DFT results

## coherently strained Si0.5Ge0.5 on (001) silicon, Si atom (bonded to 2 Si at 2.36 to 2.50 Å and 1 Ge at 2.40 Å; 2.0 Å from the defect's centre; 3.5 Å into the Si0.5Ge0.5 from the interface) at a Si vacancy (charge 0; 4.9 Å into the Si0.5Ge0.5 from the interface) in a stack
HSE06 ΔSCF results
remark: atoms' shifts narrowly missed their lab check; one small model of the interface; the frozen core made Si's shifts 12% too large in test molecules
Si 2p core-level shift relative to the mean binding energy inside defect-free Si0.5Ge0.5: 0.17 eV

## acetylacetone (enol) adsorbed on TiN(111), with a full layer of F in the places of the next N, coverage 1.08 per nm², intact
r²SCAN+rVV10 results
remark: an idealized termination
energy cost of deforming the surface to its adsorbed geometry: 0.01 eV
distortion energy of the adsorbate, E_dist,ads: 0.01 eV
interaction energy between the distorted adsorbate and distorted surface: -0.56 eV
nonlocal correlation contribution to the adsorption energy (dispersion): -0.41 eV

## W on Ga's site with added H near the interface of amorphous Al2O3 on β-Ga2O3(-201), 0.3 Å into the β-Ga2O3 from interface 1
TASK results
remark: one site in one model; a metastable level in HSE06; includes a wider rearrangement of the stack; its depth differs with its charge; not checked against measurements
(-1/-2) defect level above EV of β-Ga2O3: 3.24 eV

## bare r-TiO2(110) (rutile phase), C atom (in C2H3O2; bonded to 2 O and C) of reacted acetic acid (split into C2H3O2 (on Ti) and H (on O)), coverage 0.87 per nm²
r²SCAN ΔSCF on r²SCAN+rVV10 geometries results
remark: not checked against measurements; other products may be lower; less sure, as electrons probably drifted into a level that the hole pulls down
C 1s CLS vs. the C site with 2 O and one C as bonded neighbors in gas-phase AcOH: -0.66 eV
relaxation contribution to the C 1s chemical shift, referenced to carbon bonded to 2 O and one C in the free AcOH molecule: -2.27 eV